crystal  space group  theory  result
rhombohedral Cs2KMo3F12  R-3m, #166  r2SCAN+U  in-plane electron effective mass m*ab 0.94 m_0; electron effective mass me* along the c direction 28 m_0
monoclinic YCuTe2  P2/m, #10  r2SCAN+rVV10  effective electron mass m*e (∥ [10−1]) 0.22 m_0; effective mass of electrons at an angle of 5° to [101] 0.36 m_0; me*[010] 0.46 m_0
monoclinic K4Tl3MnO8  C2/m, #12  DFT-r2SCAN  electron effective mass along a direction 6° from [100] 0.33 m_0; me*[010] 0.38 m_0; electron mass 6° off the ab-plane normal 0.51 m_0
monoclinic Tb4N2Se3  C2/m, #12  DFT-r2SCAN  me*[010] 0.39 m_0; electron effective mass along a direction 18° from [100] 1.8 m_0; electron mass 18° off the ab-plane normal 3.9 m_0
monoclinic CsZnInCl4  P2_1/m, #11  r2SCAN+rVV10  electron effective mass me* along the a direction 0.54 m_0; me*[010] 0.70 m_0; out-of-plane (⊥ ab) electron effective mass m* 6.7 m_0
tetragonal ordered Rb0.5K0.5OH  I4/m, #87  DFT-r2SCAN  in-plane electron effective mass m*ab 0.43 m_0; electron effective mass me* along the c direction 0.45 m_0
C7H7BBr2O4  P-1  r2SCAN+rVV10  effective mass of electrons at an angle of 8° to [10−1] 1.1 m_0; electron effective mass along a direction 21° from [100] 11 m_0; effective electron mass at 5° to the b* axis 25 m_0
monoclinic Ba2ZrSe4  P2_1/m, #11  r2SCAN+rVV10  electron mass 2° off the ab-plane normal 0.56 m_0; me*[010] 0.76 m_0; electron effective mass along a direction 2° from [100] 1.3 m_0
MnPO4  Pnma  r2SCAN+U  me*[010] 0.75 m_0; electron effective mass me* along the a direction 2.4 m_0
tetragonal AgV2F11  I4/mcm, #140  DFT-r2SCAN  in-plane electron effective mass m*ab 33 m_0; electron effective mass me* along the c direction 39 m_0
orthorhombic NH4CuPO4·H2O  Pmn2_1, #31  r2SCAN+rVV10  electron effective mass me* along the a direction 2.1 m_0; electron effective mass me* along the c direction 6.5 m_0
triclinic ordered Ge0.4375Si0.5625  P1, #1  DFT-r2SCAN  CB effective mass me* at 3° from the a* direction 0.23 m_0; electron effective mass at 3° from the b axis 0.28 m_0; electron effective mass me* along the c direction 0.77 m_0
double perovskite Pr2MgIrO6  -  DFT-r2SCAN  electron mass 14° off the ab-plane normal 1.3 m_0; electron effective mass along a direction 14° from [100] 4.8 m_0; me*[010] 11 m_0
orthorhombic K3La(BO3)2  Pnnm, #58  DFT-r2SCAN  electron effective mass me* along the a direction 0.44 m_0; me*[010] 0.67 m_0; electron effective mass me* along the c direction 0.67 m_0
monoclinic Ag3As11  Cm, #8  r2SCAN+rVV10  electron mass 21° off the ab-plane normal 0.16 m_0; effective mass of electrons at an angle of 2° to [10−1] 0.22 m_0; me*[010] 0.38 m_0
orthorhombic Pr2Ta3O8Se2  Pnnm, #58  DFT-r2SCAN  electron effective mass me* along the c direction 2.1 m_0; electron effective mass me* along the a direction 2.6 m_0; me*[010] 29 m_0